According to DFT (PBE), a two-dimensional structure of tungsten(IV) selenide (WSe2) (in-plane strain: +2%, biaxial) has a lowest optical phonon frequency at Γ (imaginary shown as negative) of 166.0 cm^-1.
According to vdW-DF-cx, NaCoO2 (Pmmn) has a largest local spin magnetic moment μ_spin of 1.557 Bohr magnetons.
According to DFT (PBEsol), the potassium bismuth arsenide K6BiAs (P4/mmm) has a ΔH_f of -0.3 eV atom⁻¹.
According to DFT (PBEsol), the Cu-Ni-Sn-Bi compound CuNi3Sn2Bi (Cm) (uniaxial [001] strain of +1%) has a N(E) within ~0.2 eV of E_F of 0.521 states/eV per atom, a strain energy of 0.438 meV atom⁻¹ and a σ_uniaxial (tensile > 0) of 0.661 GPa.
At the DFT-LDA level, gamma-tritin tetranitride shows a unit-cell edge length a of 8.942 angstrom, a volumetric mass density of 7.659 g/cm³ and an average nearest-neighbor distance ⟨d_NN⟩ of 2.098 angstrom. Measurements on it find a = 9.037 Å (γ, spinel) and a density of 7.42 g/cm³ (γ, spinel).
At the PBE+D4 level, BiGaO3 (C2/m) (-0.8% uniaxial strain along [001]) shows a strain energy of 0.041 meV atom⁻¹ and a σ_uniaxial (tensile > 0) of -0.295 GPa.
At the DFT (PBE) level, Pd6GeSi2 (P-6) (uniaxial [0001] strain of -1.5%) shows a unit-cell edge length a of 6.661 angstrom, a cell length c of 3.451 angstrom, a volumetric mass density of 9.610 g/cm³, an average nearest-neighbor distance ⟨d_NN⟩ of 2.499 angstrom, a shortest Pd nearest-neighbour distance of 2.449 angstrom and a longest center-to-vertex distance in the Pd coordination polyhedron of 2.946 angstrom.
At the LAK level, the lanthanum nickel silicide LaNi2Si3 (P6/mmm) shows a calculated electronic band gap of 0.0 eV.